First-principles data

- rhombohedral MnVO3 (R-3, #148), under 1.5 GPa pressure: DFT-PBE magnetic moment per atom 0.80 μ_B/atom
- Cs2RbCrF7 (Cmmm): PBE+U magnetic moment per atom 0.18 μ_B/atom
- rhombohedral Ag2Mn3BiO8 (R-3m, #166): PBE+U magnetic moment per atom 0.71 μ_B/atom
- trigonal CoAg (P3m1, #156), FM: DFT (LDA) magnetic moment per atom 0.81 μ_B/atom
- hexagonal CrNbN2 (P-6m2, #187): optB88-vdW magnetic moment per atom 0.18 μ_B/atom
- cubic bismuth ferrite (Pm-3m, #221): DFT (r2SCAN) magnetic moment per atom 0.71 μ_B/atom; vs experimental value: BiFeO3 (perovskite): saturation moment per atom 0.01 μB (in a saturating field, 5 K, weak ferromagnetism of canted antiferromagnet, epitaxial film, SQUID magnetometry)
- orthorhombic FeNi3B2 (Fmm2, #42), (100) in-plane biaxial strain of +1.5%: DFT-PBEsol magnetic moment per atom 0.38 μ_B/atom
- Nb3VO8 (Cmmm), +1.2% uniaxial strain along [001]: DFT (r2SCAN) magnetic moment per atom 0.33 μ_B/atom